## ZnMg14CuO16 (#47)
r2SCAN+U results
first-neighbor distance r(Cu–O): 2.02 Å
first-neighbor distance r(Mg–O): 2.03 Å
first-neighbor distance r(Zn–O): 2.10 Å

## Fe3MoV4 (#47)
r2SCAN results
first-neighbor distance r(V–Fe): 2.54 Å
first-neighbor distance r(V–Mo): 2.57 Å